Calculated properties

InB₅N₂Sb₄ in P3m1, trigonal by DFT-r2SCAN => density 5.860 g/cm³, mean distance to the nearest neighbour 1.986 Å, lattice constant a 3.586 Å, lattice constant c 17.40 Å, mean distance from the N site to its first shell of neighbours 1.886 Å
CsNaPb₂Br₆ in P4/mmm, tetragonal, pressurized to 2 GPa by DFT-PBE => volume 39.4 Å³/atom
Cs₂Te₃ in Cmc2₁, orthorhombic by DFT-r2SCAN => elastic Debye temperature 109.6 K
TiWRu₂ in P4/mmm, tetragonal, (001)-plane biaxial strain: -3% by DFT-PBEsol => volume 14.0 Å³/atom
CO₂ in P3₁21, trigonal, pressurized to 4 GPa by MACE-MPA-0 (machine-learned potential) => enthalpy relative to the P41212 structure 84.57 meV/atom
RbAgF₃ in Pm-3m, cubic, [111] axis strained uniaxially by +1% by DFT-PBEsol => density of states within about 0.2 eV of the Fermi level 0.274 states/eV per atom, energy relative to the unstrained cell 0.152 meV/atom, uniaxial stress, positive in tension 0.432 GPa
ZnSiN₂ in P3m1, trigonal by PET-OMAD-S (machine-learned potential) => elastic constant C44 71.52 GPa
Ga4P3As in Cm by r2SCAN+D3(BJ) => bulk modulus 87 GPa